We ran MS1 on LiN3 (R-3m) (remark: doubtful) and found that its hole conductivity effective mass (directional harmonic mean) is 2.036 m0.

We ran rVV10 on S1 Se1 Sn2 Te2 (P3m1, no. 156) ((0001) in-plane biaxial strain of -1%) (remark: doubtful: it relaxed to a cell whose proportions differ from the given one's by over 8%) and found that its volume per atom is 28.5 Å³ per atom.

We ran BLYP on ordered Sc0.5In0.5N (R-3m, no. 166) and found that its calculated lowest direct bandgap is 2.154 eV.

We ran PBEsol on Mn2 Si2 Y1 (Fmmm, no. 69) (remark: doubtful: it relaxed to a cell whose proportions differ from the given one's by over 8%) and found that its volume per atom is 15.1 Å³ per atom.

When SrCaO2 (P4/mmm) is calculated with r²SCAN, the volume per atom is 15.6 Å³ per atom.

When Ti4RhCu (Cmmm) is calculated with HSE06, the E_f is -0.41 eV per atom.

We ran HSE06 on In4NSb2As (Pmm2) and found that its G_Hill is 25.91 GPa, its Young's modulus (Voigt–Reuss–Hill average) is 67.50 GPa, its max. Γ phonon freq. (computed cell) is 473.2 cm^-1, its mixing energy relative to In4NAs3 and In4NSb3 in the Pmm2 structure is 35.39 meV atom⁻¹, its ν_VRH is 0.302 and its Vickers hardness predicted by an empirical model is 3.913 GPa.

We ran HSE06 on Ga3AlSbAs3 (P3m1) and found that its volume per atom is 24.4 Å³ per atom.

We ran r²SCAN on Al1 Cu1 Se3 Zn1 (Cm, no. 8) and found that its E_f is -0.77 eV per atom.

We ran HSE06 on Mg3ZnO4 (P3m1) (-2% uniaxial strain along [0001]) and found that its calculated lowest direct bandgap is 3.804 eV.

When Nb3 Sn1 (Pm-3n, no. 223) (cell parameters taken from Mo3Sn) is calculated with LDA, the calculated bandgap is 0.00 eV. As measured, unstrained Nb3 Sn1 (A15, Pm-3n) has a band gap of 0 eV (a metal, no gap).

When Cu1 Rh2 Ta1 (Fm-3m, no. 225) is calculated with HSE06, the volume per atom is 14.1 Å³ per atom.

We ran PBEsol+SOC on Ag1 Co1 P1 (F-43m, no. 216) and found that its magnetic moment is 0.34 μB/atom.

We ran HSE06 on Al1 Ga1 Mg1 (Imma, no. 74) and found that its E_f is -0.04 eV per atom.

When Cd2Mg2S3Se (Pmm2) is calculated with r²SCAN (remark: without LO-TO splitting), the top zone-centre optical mode is 372 cm^-1.

When Mg1 Mo1 O4 (C2/c, no. 15) is calculated with r²SCAN, the hole conductivity effective mass (directional harmonic mean) is 2.793 m0.

We ran PBEsol on ordered PbSe0.5Te0.5 (R-3m, no. 166) and found that its volume per atom is 30.8 Å³ per atom.

We ran PBEsol on In6PAs3Sb2 (P-4m2) and found that its bulk modulus K is 52 GPa.

When ordered In0.2Ga0.8As (R3m, no. 160) is calculated with r²SCAN, the hole conductivity effective mass (directional harmonic mean) is 0.112 m0.

We ran PBEsol on Al2 K1 Rb1 S4 (Pm, no. 6) and found that its ⟨ε_∞⟩ is 3.257 and its directionally averaged long-wavelength refractive index is 1.805.

We ran PBEsol on Ir2Co4AlGa5 (I4/mmm) and found that its volume per atom is 12.2 Å³ per atom.

When Al4 N2 P1 Sb1 (Cm, no. 8) is calculated with HSE06, the E_f is -0.42 eV per atom.

We ran LDA on Cl3 Mo1 (R-3c, no. 167) (remark: without LO-TO splitting) and found that its top zone-centre optical mode is 367 cm^-1.

We ran r²SCAN on Ti1 W3 (Pmm2, no. 25) and found that its calculated bandgap is 0.00 eV.